Q: What does PBEsol give for LaZnAl (P63mc) (on the lattice of LaZnIn)?
A: The density of electronic states g(E) within roughly 0.2 eV on either side of the Fermi level is 0.266 states/eV per atom.

Q: What does TASK give for Pt2Al (Pmma) (ε_biax = +1.5% in the (001) plane)?
A: The density of electronic states g(E) within roughly 0.4 eV on either side of the Fermi level is 0.228 states/eV per atom.

Task: estimate the PET-OMat-S (machine-learned potential) result for Mg6MnAs2 (P-62m).
Answer: atomic volume 19.7 Å³/atom

Task: estimate the PBEsol result for TiNbRu2Co2 (Imm2) (ε_biax = +2.25% in the (010) plane, all other strains zero).
Answer: density of electronic states g(E) within roughly 0.2 eV on either side of the Fermi level 1.283 states/eV per atom, strain energy per atom 22.67 meV atom⁻¹ and mean in-plane normal stress in the tension-positive convention 11.28 GPa

Q: What does TM give for BaGa2GeO6 (R-3) (R-3 chemical order, 67% hetero-pairs)?
A: The calculated bandgap energy is 3.42 eV.

Task: estimate the MACE-MPA-0 (machine-learned potential) result for Ca2MnBiO6 (C2/m) (-0.8% uniaxial strain along [010]).
Answer: atomic volume 13.0 Å³/atom

Q: What does r²SCAN give for SrCaO2 (R-3m) (ε_biax = +2% in the (0001) plane, all other strains zero)?
A: The effective mass of electrons is 0.55 m_0.

Q: What does TASK give for ZnCoTe2 (P-4m2)?
A: The maximum site-projected spin moment is 2.273 μB.